Calculated properties

formula	system	functional	result
aqueous [MoOF3(HF)(H2O)]	distorted octahedral, doublet	B3LYP-D4/C-PCM with no outer waters	shortest Mo–F bond distance 1.915 Å; length of the longest molybdenum–fluorine bond 1.924 Å; bond length from Mo to HF 2.648 Å; length of the terminal Mo–oxo bond 1.659 Å; Mo–OH₂ distance 2.106 Å
[MoF6]⁻(aq)	octahedral, doublet	B3LYP-D4/C-PCM with no outer waters	shortest Mo–F bond distance 1.885 Å; length of the longest molybdenum–fluorine bond 1.914 Å
[MoF3(OH)2(H2O)]⁻(aq)	distorted octahedral, triplet	B3LYP-D4/C-PCM with no outer waters	shortest Mo–F bond distance 1.975 Å; length of the longest molybdenum–fluorine bond 2.020 Å; smallest Mo–O bond length to a hydroxido ligand 1.915 Å; Mo–OH bond length (max) 1.937 Å; Mo–OH₂ distance 2.304 Å
aqueous [MoF3(OH)(H2O)2]⁻	octahedral, quartet	B3LYP-D4/C-PCM with no outer waters	shortest Mo–F bond distance 2.031 Å; length of the longest molybdenum–fluorine bond 2.053 Å; length of the Mo–O(H) bond 2.051 Å; shortest molybdenum–water bond length 2.243 Å; Mo–H2O bond length (max) 2.268 Å
MoO2F3(OH)³⁻ (aq)	distorted octahedral, doublet	B3LYP-D4/C-PCM with no outer waters	shortest Mo–F bond distance 2.076 Å; length of the longest molybdenum–fluorine bond 2.144 Å; shortest bond length from Mo to oxo 1.763 Å; longest bond length from Mo to oxo 1.795 Å; length of the Mo–O(H) bond 2.048 Å
[MoOF5]⁻(aq)	octahedral, singlet	B3LYP-D4/C-PCM with no outer waters	shortest Mo–F bond distance 1.888 Å; length of the longest molybdenum–fluorine bond 1.995 Å; length of the terminal Mo–oxo bond 1.682 Å
aqueous [MoF5(H2O)]	octahedral, doublet	B3LYP-D4/C-PCM with no outer waters	shortest Mo–F bond distance 1.846 Å; length of the longest molybdenum–fluorine bond 1.901 Å; Mo–OH₂ distance 2.095 Å